DFT results

Calculations on vacancy-assisted Ca migration in OsAl in Pm-3m (Al-site substitutional–vacancy pair, vacancy also on the Al site) with r²SCAN yield a net Bader charge of the Ca atom in the transition state of 1.15 e, a local magnetic moment on Ca in the transition state of 0 μ_B, a V_rel (saddle point) of 12.2 Å^3, a minimum Ca-Os distance at the transition state of 2.72 Å and a minimum Ca-Al distance at the transition state of 2.98 Å.

Calculations on Ca migration by the vacancy mechanism in TaB2 in P6/mmm (on Ta's site, paired with a vacancy of Ta) with r²SCAN yield a net Bader charge of the Ca atom in the transition state of 1.16 e, a local magnetic moment on Ca in the transition state of 0 μ_B, a V_rel (saddle point) of 8.7 Å^3, a minimum Ca-B distance at the transition state of 2.45 Å and a minimum Ca-Ta distance at the transition state of 3.07 Å.

With r²SCAN+rVV10, we obtain for one Ca atom on free-standing single-layer h-BN from which one hexagonal ring of six atoms is removed (adsorbed state, relaxed) a net Bader charge of Ca of 1.55 e, a Hirshfeld spin population of Ca, N↑ − N↓ of 0.00 μ_B, a total spin moment of the cell of 0.0 μ_B and a shortest Ca-N distance of 2.40 Å.

Calculations on Ca_Al at the ISF on the (111) plane in AlN in F-43m (charge state -1) with r²SCAN (VASP) yield a Q_Bader(Ca), site nearest the fault plane of 1.4 e, a distance from Ca on the site closest to the fault plane to its nearest N neighbor of 2.192 Å, a distance of the Ca atom from its nominal position when occupying the site nearest the fault plane of 0.04 Å, a Bader charge on Ca in the bulk-like region far from the fault of 1.4 e, a shortest Ca–N bond length far from the fault of 2.192 Å and a distance of the Ca atom from its ideal site in the bulk-like region far from the fault of 0.01 Å.

Calculations on Ca adatom on a free-standing 1H-NbS2 monolayer containing a single top-layer S vacancy (landing site for approach from below) with rev-vdW-DF2 yield a net Bader charge of Ca of 1.46 e, a Hirshfeld spin population of Ca, N↑ − N↓ of 0.00 μ_B, a total spin moment of the cell of 0.0 μ_B, a shortest Ca-S distance of 2.58 Å and a shortest Ca-Nb distance of 3.60 Å.

Calculations on cleavage through a sheet of Ca on Mo sites in the (100) plane of Mo in Im-3m (2.52 Ca per nm² or 1 per 4 primitive cells of the plane, neutral cell, cut between atomic planes 1.58 Å apart, with Ca in the crystal before cleaving) with r²SCAN (remark: r2SCAN probably overstates the clean faces' magnetism) yield a Ca Bader charge of 1.02 e, a minimum Ca-Mo distance of 2.803 Å and a sheet-normal dilatation of 0.11 Å.

Calculations on cleavage along a (111) plane doped with Ca at Rh sites in Rh in Fm-3m (4.0 Ca atoms/nm² (1 per 4 primitive in-plane cells), charge-neutral supercell, cleavage plane between atomic layers 2.19 Å apart, Ca in the crystal prior to cleavage) with r²SCAN (remark: r2SCAN probably overstates the clean faces' magnetism) yield a Ca Bader charge of 1.19 e, a minimum Ca-Rh distance of 2.687 Å and a sheet-normal dilatation of 0.18 Å.

Calculations on one Ca atom on free-standing monolayer 1T-HfSe2 with two Se vacancies, one in each face and as close as they can be (where it lands) with r²SCAN+rVV10 yield a net Bader charge of Ca of 1.37 e, a shortest Ca-Se distance of 2.79 Å and a shortest Ca-Hf distance of 3.37 Å.

Calculations on Ca_Ga–V_O in beta-Ga2O3 in C2/m (charge -1, on the O site with 3 Ga at 1.84 to 1.94 Å and the Ga site with 6 O at 1.94 to 2.07 Å, atom: Ca with 5 O at 2.20 to 2.29 Å, part of the defect) with r²SCAN (remark: the vacancy's electrons may be shared out unevenly) yield a ground-state q_Bader(Ca) of 1.53 e.